Formula & Symmetry & Method & Remark & Magnetic moment per atom [Bohr magnetons per atom] \\
\hline
KFeSi2O6 & Fdd2 & PBE & - & 0.00 \\
iron titanium silicide (Fe$_2$TiSi) & Fm$\bar{3}$m & r²SCAN & - & 0.00 \\
Sr4FeO5 & Pmmm & r²SCAN & - & 0.00 \\
MgS2O7 & C2 & HSE06 & - & 0.00 \\
CaAgPb intermetallic & P6$_3$/mmc & r²SCAN & - & 0.00 \\
thallium thulium telluride (TlTmTe$_2$) & R$\bar{3}$m & PBE & 4f moments left out & 0.00 \\
bismuth iron chromium oxide (Bi$_2$FeCrO$_6$) & R3 & r²SCAN+rVV10 & - & 0.20 \\
mercurous tungstate (Hg$_2$WO$_4$) & Pc & r²SCAN+U & - & 0.00 \\
SrYb4O5 & R-3m & r²SCAN & - & 0.00 \\
lithium rhenium oxide (Li$_5$ReO$_6$) & C2/m & r²SCANh & - & 0.00 \\
ThCr2Si2-type BaRu$_2$As$_2$ & I4/mmm & r²SCAN+rVV10 & - & 0.00 \\
BaLa$_2$Cr$_2$TiO$_9$ & P$\bar{3}$m1 & r²SCAN+U & - & 0.00 \\
WOSCl$_2$ & Imm2 & vdW-DF3-opt2 & - & 0.00 \\
strontium copper fluoride (SrCuF$_4$) & I4/mcm & r²SCAN & - & 0.00 \\
PtIn$_4$ intermetallic & P4/mmm & r²SCAN & - & 0.00 \\
rubidium fluoride (RbF$_3$) & R$\bar{3}$m & B3LYP & - & 0.00 \\